Mn2FeB2 (P4/mbm) was studied in PBEsol, where its elastic constant C13 equals 206.7 GPa, its elastic constant C33 equals 366.9 GPa, its elastic constant C44 equals 232.9 GPa, its largest spin moment on one atom equals 1.533 μB, its Poisson's ratio (Hill average) equals 0.237 and its longitudinal speed of sound in a polycrystal equals 8.242 km/s. Within PBEsol, CoGe (R-3m) is found to have an elastic constant C13 of 147.8 GPa, an elastic constant C33 of 227.3 GPa, an elastic constant C44 of 25.77 GPa, a largest spin moment on one atom of 0.688 μB, a Poisson's ratio (Hill average) of 0.421 and a longitudinal speed of sound in a polycrystal of 4.822 km/s. Within rVV10, trigonal Sn$_{2}$TeS$_{6}$ (P$\bar{3}$1m, #162) is found to have an elastic constant C13 of 16.22 GPa, an elastic constant C33 of 31.15 GPa, an elastic constant C44 of 9.63 GPa and a Poisson's ratio (Hill average) of 0.276. trigonal Cd$_{5}$HgS$_{2}$Se$_{4}$ (P3, #143) was studied in PBEsol, where its elastic constant C13 equals 39.70 GPa, its elastic constant C33 equals 86.37 GPa, its elastic constant C44 equals 13.22 GPa and its Poisson's ratio (Hill average) equals 0.371.